At the DFT-r2SCAN level, SrLa2TeO7 (P21/c) shows a bulk modulus of 101 GPa.
According to DFT-r2SCAN, Ca2Ni3CuSi4 (P-4m2) has a density of electronic states at εF of 0.46 per eV per atom.